crystal	space group	system	method	result
Bi7Te5	P-3m1, No. 164	-	r2SCAN+D4	density 8.31 g/cm³; energy above competing phases 33 meV/atom; states at Fermi level 0.31 per eV per atom
Ta6CN2	P-31m, No. 162	-	DFT-PBEsol	density 15.67 g/cm³; energy above competing phases 18 meV/atom; states at Fermi level 0.32 per eV per atom
Be2NiAl2GeO8	P2_1/c, No. 14	-	r2SCAN+U	density 4.61 g/cm³
PbAlVO5	P3_1, No. 144	-	r2SCAN+rVV10	density 5.17 g/cm³; energy above competing phases 84 meV/atom; cohesive energy 5.75 eV/atom
Na3PtAg2Sn3	P-62m, No. 189	-	DFT-r2SCAN	density 6.84 g/cm³; energy above competing phases 28 meV/atom; cohesive energy 2.98 eV/atom; states at Fermi level 0.20 per eV per atom
BaCuB2O5	C2, No. 5	-	DFT-r2SCAN	density 4.24 g/cm³; energy above competing phases 17 meV/atom; cohesive energy 6.02 eV/atom
MgPt5Zn2	I4/mmm, No. 139	-	DFT-r2SCAN	density 15.94 g/cm³; energy above competing phases 24 meV/atom; cohesive energy 4.74 eV/atom; states at Fermi level 0.45 per eV per atom
Sc4Ti4Nb8C12ON4	Cm, No. 8	NM calculation	DFT-r2SCAN	density 6.04 g/cm³; cohesive energy 7.11 eV/atom; states at Fermi level 0.258 per eV per atom
MgCr3N4	Pm-3m, No. 221	-	DFT-r2SCAN	density 5.50 g/cm³; energy above competing phases 74 meV/atom; cohesive energy 4.71 eV/atom; states at Fermi level 0.33 per eV per atom
Ca2SnO4	Pbam, No. 55	-	DFT-r2SCAN	density 4.79 g/cm³; energy above competing phases -28 meV/atom; cohesive energy 5.40 eV/atom
Pr2ZrIr	P4/nmm	-	DFT-r2SCAN	density 8.31 g/cm³; energy above competing phases 37 meV/atom; states at Fermi level 1.02 per eV per atom
Cs2Rb11Ag2P5	P6_3/mmc, No. 194	-	r2SCAN+rVV10	density 3.52 g/cm³; energy above competing phases -2 meV/atom; cohesive energy 2.09 eV/atom